* Co₆Ge₃Mn₂V [Immm]: SevenNet-0 (machine-learned potential) energy of formation -0.3 eV per atom
* Ag₃Ga₃In [P6₃/mmc]: DFT (r2SCAN) lattice constant a 8.138 Å, lattice constant c 4.785 Å, density 7.836 g/cm³, mean distance to the nearest neighbour 2.723 Å, shortest distance between two atoms 2.690 Å
* CoFeNi₃(1 0 0) surface [I4mm], 7.4 Å thick film: PET-OMat-S (machine-learned potential) surface energy 2.4 J/m²
* Co₂CsP₂ [I4/mmm]: SevenNet-0 (machine-learned potential) energy of formation -0.6 eV per atom
* ScCo [Pm-3m], (110) surface, 6.5 Å film: r²SCAN+rVV10 calculated band gap 0.0 eV [experimental value: bulk ScCo (CsCl type, Pm-3m): band gap = 0 eV (a metal, no gap)]
* Sn3Ge3Se4Te2 [Cm]: DFT-PBEsol lattice constant a 18.13 Å, lattice constant b 4.135 Å, lattice constant c 8.376 Å, density 6.196 g/cm³, mean distance to the nearest neighbour 2.772 Å, β of the conventional cell 102.2 °
* Co₂Nb [P6₃/mmc]: DFT (r2SCAN) net moment 1.3 μB per atom
* CaO₅Sn₂ [Cmcm], neutral Sn vacancy (VSn), simulation box of 48 atoms: AM05 calculated widest gap near the Fermi level 1.175 eV, calculated gap between filled and empty levels 1.175 eV
* Cu₃Pt [C2/m], neutral Cu vacancy (VCu) (site 2 of 3), 32-atom supercell, Cu-rich conditions: PET-MAD-S 1.6 (machine-learned potential) defect formation energy 1.3 eV
* VSe2 [R3m], sheet, 3 layers: r²SCAN+rVV10 (remark: doubtful) electron affinity 5.3 eV
* YHfSb, (100) film, about 8 Å thick (on the ordered crystal's own axes): PBEsol+U+SOC work function 3.7 eV
* AcBLi₂S₄(1 0 0) surface [I4̄2m], 6.3 Å thick film: DFT-PBEsol calculated band gap 2.0 eV